Computed values

formula & symmetry & system & functional & result \\
\hline
trigonal Zr3SSe5 & P3m1, No. 156 & Y substitutional on Zr (site 1 of 3), 1 in 12 & SevenNet-0+D3(BJ) (machine-learned potential) & energy of substitution -0.3 eV \\
Ca2SCl2 & P-3m1 & - & HISS & harmonic mean of the directional hole effective masses 1.006 m₀ \\